First-principles data

| compound | case | method | remark | result |
|---|---|---|---|---|
| non-crystalline SiO$_2$ with 4.1 surface OH groups per square nanometer | HfI4 adsorbed on a full inhibitor layer of bis(dimethylamino)dimethylsilane (bound by SiMe2(NMe2)2 + H* → SiC4H12N* + C2H7N; 2.1 per nm²), less one molecule per cell,, A = 1.45 nm² per cell | transition-state theory on r²SCAN+rVV10 | not checked against measurements; one patch of a glass that a learned potential made; the reference layer relaxed to a lower form; the slab has a lower form; with estimated vibrations | Arrhenius activation energy of molecular desorption (250 °C) 0.86 eV; log10 of the prefactor of molecular desorption in s⁻¹ (250 °C) 18.4; log10 of the rate constant of molecular desorption in s⁻¹ (150 °C) 8.1; log10 of the rate constant of molecular desorption in s⁻¹ (250 °C) 10.1; log10 of the rate constant of molecular desorption in s⁻¹ (350 °C) 11.4 |
| V_O near the a-Al$_2$O$_3$/a-InGa$_3$Zn$_2$O$_8$ interface | 1.3 Å into the amorphous Al2O3 from interface 2, total charge 0, reaction: the O vacancy + H2 → 2 H on its cations | HISS | one path at one site in one model; not checked against measurements | forward barrier 0.37 eV; reverse barrier 1.99 eV; reaction energy (final less initial state) -1.62 eV |
| CH$_2$NH$_2$* → CH$_2$* + NH$_2$* on Ru(10$\bar{1}$5) | - | harmonic transition-state theory on r²SCAN+rVV10//rev-vdW-DF2 | the same calculation in rev-vdW-DF2 missed its lab check on barriers | log10 of the forward rate constant in s⁻¹ (200 °C) 2.5; log10 of the forward rate constant in s⁻¹ (300 °C) 4.5; log10 of the forward rate constant in s⁻¹ (400 °C) 5.8; log10 of the backward rate constant in s⁻¹ (300 °C, per site at unit coverages) -3.3 |
| RhClBr + Cl⁺ + 2e⁻ channel in the electron ionization of gas-phase RhCl2Br | - | r²SCAN-D4//ωB97X-D3(BJ) | not checked against measurements; a ground state's spin is unsure | thermochemical threshold energy at 0 K 15.41 eV |
| one Ni atom on a free-standing octahedral (1T) ZrS$_2$ monolayer missing one S atom from its upper face | adsorption geometry, approach from the underside | r²SCAN+rVV10 | this method missed its lab check | height above the sheet's mid-plane -1.37 Å |
| H interstitial at the (103)[010] symmetric tilt GB in C11b WSi$_2$ | site of lowest segregation energy, one solute atom per 1.00 nm² | r²SCAN | - | shortest H-Si distance from the solute 1.80 Å; shortest H-W distance from the solute 1.85 Å; Bader charge of the H solute -0.62 e; Voronoi volume of the H solute 7.8 Å³ |
| bare W(110) | reaction Hf(NMe2)4 → C8H23HfN4* + H* (by C-H scission; Hf(NMe2)4 = tetrakis(dimethylamido)hafnium) at a full inhibitor layer of C6H6 (bound by C6H6 → C6H5* + ½ H2; 2.7 per nm²), 1.48 nm² cell, gas at 10 Pa | transition-state theory on r²SCAN+rVV10 | not checked against measurements; a product has no bond to the surface, and might desorb; with estimated vibrations | log10 of the reverse rate constant in s⁻¹ (250 °C) 7.4 |
| V(001)/wz-Al$_{0.67}$Sc$_{0.33}$N(0001)/V(001) heterostructure under short-circuit conditions | 8 cation planes thick, ordered alloy with zigzag chains of the rarer cation, bcc V strained to fit the film, single domain, planes counted from the interface that the polarization points away from | r²SCAN+rVV10 | not checked against measurements; the electrode is strained by up to 5.4%; an interface reacted | mean cation Bader charge in cation plane 1 1.70 e; mean cation Bader charge in cation plane 2 2.23 e; mean cation Bader charge in cation plane 3 2.23 e; mean cation Bader charge in cation plane 4 2.23 e; mean cation Bader charge in cation plane 5 2.23 e; mean cation Bader charge in cation plane 6 2.23 e |
| interfacial Ru in the Rh(111)/SiO$_2$(0001) coincidence interface (crystalline SiO$_2$, α-quartz structure, O-terminated) | substitution at the most compressed Rh site, coverage one solute per 0.81 nm², 13 and 4 surface cells matched, relative rotation 13.9°, SiO$_2$ strained -1.5% and -1.5% | r²SCAN | not checked against measurements; an idealized interface, with no sites tried inside the SiO2 | segregation energy from a substitutional site in bulk Rh (negative if bound) -0.17 eV |
| SiOCN (amorphous, 11 at% H, model formula Si$_{40}$O$_{40}$N$_{18}$C$_{10}$H$_{14}$) | reaction Si-O + HF → Si-F + H-O of one molecule with one Si-O bond, scissile bond 1.64 Å, one site picked for low product energy, Si reaction center bound to 3 O and 1 C, departing O bound to 2 Si at 144° from the scissile bond | transition-state theory on r²SCAN+rVV10 | not checked against measurements; the glass is a bond-switching model; may be several orders of magnitude too high; no tunnelling or back reaction | log10 of the rate constant in s⁻¹ (once the molecule is beside the bond, 25 °C) 5.3; log10 of the rate per bond in s⁻¹ (in equilibrium with the gas at 1 bar, 25 °C) -8.8 |
| GaN (P63mc) with S on 2.78% of the N sites (1.2×10²¹ cm⁻³) | periodic array of neutral dopants, at the undoped r2SCAN lattice, no spin-orbit coupling | r²SCAN | the same calculation in HSE06 missed its lab check | rise of the absorption edge (undoped host with as many electrons in rigid bands) 1.526 eV; optical effective mass (undoped host with as many electrons in rigid bands) 0.463 m_e; unscreened plasma energy (undoped host with as many electrons in rigid bands) 1.91 eV |
| 180° domain wall on the (010) plane of Pca2_1 ZrO$_2$ | tetragonal-like pattern retained with a half-cell shift of the polar layers, biaxial strain of -2% normal to the polar axis | r²SCAN | not checked against measurements | wall energy 301.1 mJ/m²; barrier for the whole wall to move one step (with oxygen staying in its cation tetrahedron) 35.0 mJ/m²; change in polarization across the wall (with oxygen staying in its cation tetrahedron) 118.0 μC/cm² |
| a-C:H with 36 at.% H (modeled as C$_{96}$H$_{54}$) | one CO2 molecule, bottleneck in one amorphous cell, ringed by 17 C atoms, centred 1.46 Å from the closest atom of the unperturbed matrix, shortest contact d(O–H) = 1.98 Å | transition-state theory on r²SCAN+rVV10 | not checked against measurements; the glass is a bond-switching model; for the intact gas, which may also react with the glass; uncertain by an order of magnitude or more; a real film may be far more permeable | log10 of the permeability in mol/(m s Pa) (that cell's, dilute gas, 200 °C) -36.3; log10 of the permeability in mol/(m s Pa) (that cell's, dilute gas, 400 °C) -30.3 |
| ZrO$_2$ (polar orthorhombic, No. 29) doped with Gd and Nb on 12.5% and 12.5% of the cation sites respectively | 0 GPa, one Zr$_{24}$Gd$_4$Nb$_4$O$_{64}$ quasirandom supercell, lowest of the unconstrained ferroelectric switching paths found, 32 formula units | DFT-LDA | not checked against measurements; the saddle is unconfirmed | switching barrier 11.9 meV per formula unit |
| gas-phase ion-pair formation e⁻ + TaCl(OEt) → Ta(OEt)⁺ + Cl⁻ + e⁻ | - | B2GP-PLYP-D3(BJ)//ωB97X-D3(BJ) | not checked against measurements; a ground state's spin is unsure | thermochemical threshold energy at 0 K 8.32 eV |
| La substitutional at the W site of freestanding single-layer 2H-WS$_2$ | - | r²SCAN+rVV10 + SOC | such values missed their lab check | transition level above valence band (-1/-2) 1.68 eV; transition level below conduction band (-1/-2) 0.03 eV; transition level relative to the vacuum level (-1/-2) -4.04 eV |